Ta at the (10-12)[1-210] symmetric tilt grain boundary in hcp Ru (substituting on the most compressed Ru site, one solute atom per 0.69 nm²) was studied in DFT (r2SCAN) (remark: this method missed its lab check), where its energy change on moving the solute from a substitutional site in bulk Ru to the segregation site equals 0.07 eV.